rev-vdW-DF2//r²SCAN+rVV10 gives the removal of one surface atom as AlF(g) on initially bare Al(100), after adsorbing 9.4 F per nm² (1.27 nm² cell) (remark: not checked against measurements; a rebuilt layer, which a real surface needn't reach; an upper bound) a removal energy (at the easiest site found, with any ligands taken from the surface) of 2.24 eV. rev-vdW-DF2//r²SCAN+rVV10 predicts that the removal of one surface atom as RuF5(g) on Ru(0001) surface carrying 23.8 adsorbed fluorine atoms per nm², with no termination before adsorption (periodic surface cell, 0.76 nm² in area) (remark: not checked against measurements; a rebuilt layer, which a real surface needn't reach; an upper bound) has a removal energy (at the easiest site found, with any ligands taken from the surface) of 1.91 eV.